First-principles data

Calculations on Mn2NH [R-3m] with r²SCAN yield a net magnetization of 1.43 Bohr magnetons per atom.
Calculations on triiron aluminide [Fm-3m] (under 10 GPa pressure) with r²SCAN yield a net magnetization of 1.75 Bohr magnetons per atom. Experimentally, Fe3Al (Fm-3m) at ambient pressure has a saturation moment per atom of 1.3 μB.
Calculations on Pd$_5$IrFe$_2$ [I4/mmm] (under 8 GPa pressure) with GGA-PBE yield a net magnetization of 1.02 Bohr magnetons per atom.
With LDA, we obtain for hexagonal gadolinium oxide [P-3m1] (+0.8% strain applied along the [0001] axis) a net magnetization of 2.80 Bohr magnetons per atom.
With GGA-PBE, we obtain for SrBaRu2O6 [Fm-3m] (remark: doubtful) a net magnetization of 0.36 Bohr magnetons per atom.
With GGA-PBE, we obtain for CsCl-type MnNi a net magnetization of 2.18 Bohr magnetons per atom.
Calculations on MnCaTe$_2$ [C2/m] (-2.25% strain applied along the [010] axis) with GGA-PBE yield a net magnetization of 0.00 Bohr magnetons per atom.
Calculations on manganese arsenide [P6$_3$/mmc] (with the lattice vectors of MnSb) with optB88-vdW yield a net magnetization of 1.73 Bohr magnetons per atom. In experiments on unstrained MnAs (phase not stated), the saturation moment per atom is 1.7 μB (saturation moment at 0 K).
Calculations on EuRh6Si4 [P-6m2] with PBE+U yield a net magnetization of 0.63 Bohr magnetons per atom.
Calculations on CoBaO$_2$ [P3$_1$21] with PBE+U yield a net magnetization of 0.00 Bohr magnetons per atom.
Calculations on HfCrN2 [P-3m1] with SCAN yield a net magnetization of 0.59 Bohr magnetons per atom.
Calculations on Co$_2$LiOF$_3$ [R3m] with r²SCAN yield a net magnetization of 0.00 Bohr magnetons per atom.
Calculations on VLiF$_3$ [R-3] (+1% (0001) biaxial strain) with mBJ yield a net magnetization of 0.00 Bohr magnetons per atom.
With LDA+U, we obtain for Sb$_2$RuFeO$_6$ [Pmm2] (remark: doubtful) a net magnetization of 0.32 Bohr magnetons per atom.
Calculations on AlGa$_2$Mn [Fm-3m] (with the lattice vectors of MnPt$_2$Al) with revPBE yield a net magnetization of 0.88 Bohr magnetons per atom.
With rSCAN, we obtain for AgCrO2 [C2/m] (on the lattice of NaCrO2) a net magnetization of 0.00 Bohr magnetons per atom.
Calculations on MnZnF$_4$ [P4/mmm] with GGA-PBE yield a net magnetization of 0.83 Bohr magnetons per atom.
Calculations on Fe$_6$LiGe$_3$Si [R3m] (-3.6% strain applied along the [0001] axis) with GGA-PBE yield a net magnetization of 0.83 Bohr magnetons per atom.
With r²SCAN, we obtain for CrSc$_2$CsF$_{10}$ [Pmma] a net magnetization of 0.00 Bohr magnetons per atom.
With GGA-PBE, we obtain for NiCoIr$_{10}$Mg$_4$B$_4$ [P4/m] a net magnetization of 0.14 Bohr magnetons per atom.
With GGA-PBE, we obtain for Ga$_{16}$Co$_7$Ti$_6$ [Fm-3m] a net magnetization of 0.00 Bohr magnetons per atom.
With GGA-PBEsol, we obtain for Mn3Si [Pm-3m] a net magnetization of 1.20 Bohr magnetons per atom.
Calculations on Zn$_2$MnNaF$_7$ [Imma] with r²SCAN yield a net magnetization of 0.00 Bohr magnetons per atom.
With r2SCAN+rVV10, we obtain for CrPtO$_2$ [R-3m] (with the lattice vectors of PtCoO$_2$) a net magnetization of 0.73 Bohr magnetons per atom.
With GGA-PBE, we obtain for AlFe$_3$O$_6$ [R3] (+1.6% strain applied along the [0001] axis) a net magnetization of 0.50 Bohr magnetons per atom.
Calculations on VMnO$_4$ [P2$_1$/c] with rSCAN yield a net magnetization of 0.67 Bohr magnetons per atom.
Calculations on WVS3Se [P3m1, no. 156] with PBE+D3(BJ) yield a net magnetization of 0.12 Bohr magnetons per atom.
With LDA, we obtain for KMnP [P4/nmm] (-3% biaxial strain in the (001) plane) (remark: not the ground state) a net magnetization of 0.50 Bohr magnetons per atom.
Calculations on VZr$_2$HfN$_4$ [Pmm2] (with the lattice vectors of HfZr$_2$TiN$_4$) with rSCAN yield a net magnetization of 0.26 Bohr magnetons per atom.
Calculations on CaRuO3 [I4/mcm] (on the lattice of SrRuO3) with r²SCAN yield a net magnetization of 0.40 Bohr magnetons per atom.
Calculations on CdCl2-type nickel chloride (-2% (0001) biaxial strain) with r²SCAN yield a net magnetization of 0.67 Bohr magnetons per atom.
Calculations on CeB$_2$C$_2$ [P4/mbm] with GGA-PBEsol yield a net magnetization of 0.00 Bohr magnetons per atom.